DFT results

rev-vdW-DF2 run on Ti3VSe3Te5 (space group P3m1) finished: heat of formation = -0.7 eV/atom
rVV10 run on KrF3 (space group P21/c) finished: heat of formation = -0.1 eV/atom
TM run on MoNi2Si2 (space group I4/mmm) finished: heat of formation = -0.5 eV/atom
DFT-LDA run on Ta3VC4 (space group Pm-3m) (remark: doubtful: it includes the strain energy of another functional's geometry) finished: heat of formation = -0.6 eV/atom